Task: estimate the r²SCAN result for CuAl (P213).
Answer: Cu 3d contribution to N(E_F) in states per eV per Cu atom 0.092 and Al 3p contribution to N(E_F) in states per eV per Al atom 0.21

Q: What does r²SCAN give for YZrIn2 (P4/mmm)?
A: The bulk modulus B is 78 GPa.

Q: What does r²SCAN give for Co13Ir2 (P-1)?
A: The Co 3d contribution to N(E_F) in states per eV per Co atom is 0.63 and the Ir 5d contribution to N(E_F) in states per eV per Ir atom is 0.61.

Q: What does r²SCAN give for Cr3FeAl2 (P4mm)?
A: The average volume per atom is 13.1 Å3/atom.